crystal; method; remark; result
Σ3 (112)[1-10] symmetric tilt grain boundary in CsCl-type NiAl; r2SCAN; not checked against measurements; "GBE 0.427 J/m2; Vxs/A 0.12 Å"
(-203) interface between twin-related β-Ga2O3 domains; PBEsol; "not checked against measurements; may depend on the cell's size"; grain boundary formation energy 0.924 J/m2